Calculated properties

When ordered Ga0.5AlIn0.5O3 [#146] is calculated with SCAN (remark: doubtful: it includes the strain energy of another functional's geometry), the formation energy referenced to the R3 phases of GaAl3O6 and GaIn3O6 is 44.84 meV per atom.
We ran MACE-MPA-0 (machine-learned potential) on BiBa4AsSb2O12 [#139] and found that its modulus of rigidity (Hill average) is 60.17 GPa, its VRH Young's modulus is 154.7 GPa, its Γ-point frequency of the computational cell's topmost phonon branch is 600.7 cm^-1, its Voigt-Reuss-Hill Poisson ratio ν_VRH is 0.285, its polycrystalline longitudinal elastic wave velocity v_l is 5.422 km/s and its polycrystalline transverse sound velocity is 2.971 km/s.
When Sb2SeTe2 [P1] is calculated with rev-vdW-DF2, the computed HOMO-LUMO energy gap ΔE_HL is 0.131 eV.
When a (1 1 0)-oriented surface of V3Ta2CN4 [#139] (6.3 Å film) is calculated with DFT-PBE (remark: doubtful: it includes the strain energy of another functional's geometry), the surface energy per unit area is 1.22 J/m^2.
We ran DFT-PBE on a (100) surface slab of Au2Y3 (about 8 Å thick, with Ag for the outermost Au) and found that its average DOS within approximately ±0.2 eV of the Fermi level is 1.226 states/eV per atom.
We ran PBEsol+D3(BJ) on O substituting for F in wurtzite LiF [P63mc] (1 in 18) and found that its total magnetization of the cell is 1 Bohr magnetons and its largest local spin magnetic moment μ_spin is 0.497 Bohr magnetons.
As measured, SiO2 (phase not stated) has a formation enthalpy of -908.3 kJ/mol (298 K). We ran DFT-PBEsol on silicon(IV) oxide [#180] and found that its E_form is -2.88 eV per atom.
We ran DFT-PBE on the (10-10) surface of MgYTl [P-62m] (6.5 Å film) and found that its computed electronic band gap is 0.00 eV.
When ordered Hf0.5Ti0.5GeSi [#22] is calculated with DFT-PBE, the average DOS within approximately ±0.2 eV of the Fermi level is 0.359 states/eV per atom.
When a (0 1 0)-oriented surface of beta-disilver telluride [#14] (4.4 Å film) is calculated with DFT (r2SCAN), the EA is 3.84 eV.
We ran revPBE on a neutral tungsten vacancy (VW) (site 3 of 3) in ordered W0.75Mo0.25O3 [#99] (32-atom cell) (remark: doubtful: the moment doesn't fit the electron count, so bands are partly filled on this k-mesh) and found that its computed HOMO-LUMO energy gap ΔE_HL is 0.000 eV.
When ordered CuIn0.5Al0.5O2 [#166] is calculated with RPBE+D3 (remark: doubtful), the directional harmonic mean hole mass ⟨1/m_h*⟩⁻¹ is 2.232 m_e.
We ran DFT-PBEsol on a (11-20)-oriented surface of ilmenite-type cadmium metastannate (8.2 Å film) and found that its EA is 5.65 eV.
We ran MEAM (force field) on a (1 0 0)-oriented surface of Cu2Pt [#12] (11.9 Å film) and found that its surface energy per unit area is 1.94 J/m^2.
In experiments on PbSe (Fm-3m), the electron affinity is 4.2 eV. We ran SCAN on a (0 0 1)-oriented surface of rock-salt lead monoselenide [#225] (15.4 Å film) and found that its EA is 3.71 eV.
When a (11-20)-oriented surface of PdPtRb4C4 [#164] (5.3 Å film) is calculated with DFT-PBEsol, the mean NN distance is 2.059 Å, the film thickness (nucleus to nucleus) is 3.406 Å and the shortest interatomic contact is 1.272 Å.
We ran PBE+D3(BJ) on zinc incorporated on the gallium sublattice (ZnGa) (next to 2 Bi and 2 Sb) in Ga4Sb3Bi [#115] (1 in 16) (remark: doubtful: it includes the strain energy of another functional's geometry) and found that its energy of substitution is 0.28 eV.
When ordered MgSn0.5Si0.5N2 [#82] is calculated with WC, the computed minimum direct band gap is 2.413 eV.
When Ga3InAl2P6 [#8] is calculated with DFT (r2SCAN), the mean bond length at the In site for 4-fold coordination is 2.568 Å and the mean bond length at the Al site for 4-fold coordination is 2.433 Å.
When a (0001) film of TaGe2 (about 11 Å thick, with Si for the outermost Ge) is calculated with DFT-PBEsol, the work function is 4.39 eV.
When SnCuO2 [#99] is calculated with DFT (LDA), the average DOS within approximately ±0.2 eV of the Fermi level is 0.360 states/eV per atom and the mean Fermi velocity ⟨v_F⟩ is 3.763 10⁵ m/s.
We ran r²SCAN+D3(BJ) on bromine incorporated on the tellurium sublattice (BrTe) (site 2 of 4) in Ga3In3Se2Te4 [#8] (1 in 12) and found that its computed largest spacing between adjacent energy levels near the Fermi level is 0.867 eV and its computed HOMO-LUMO energy gap ΔE_HL is 0.000 eV.
When the (010) surface of Ta3CN2 [Amm2] (18.3 Å film) is calculated with DFT-PBEsol, the mean NN distance is 2.060 Å, the film thickness (nucleus to nucleus) is 17.32 Å and the shortest interatomic contact is 1.968 Å.
We ran SevenNet-0 (machine-learned potential) on NbVCN [#156] and found that its c44 is 70.78 GPa.